Computed values

| Formula | Case | Method | Remark | Mean energy of reaction for building up this coverage from zero [eV] |
|---|---|---|---|---|
| F/Si(100), coverage 16.9 F nm⁻², adsorbed on the clean p(2×2) buckled-dimer reconstruction | reaction F(g) → F(surface), 1.18 nm² cell | RPBE//r2SCAN+rVV10 | r2SCAN+rVV10 missed its lab check on metals; a rebuilt layer, which a real surface needn't reach | -4.91 |